Computed values

compound	symmetry	case	method	result
ThCr2B6	Immm, orthorhombic	-	DFT (r2SCAN)	largest Th–ligand distance in the first coordination shell 3.522 angstrom
ThGa	Pnma	-0.75% uniaxial strain along [001]	DFT (r2SCAN)	largest Th–ligand distance in the first coordination shell 3.292 angstrom; mean lateral strain ε_lat 0.233 %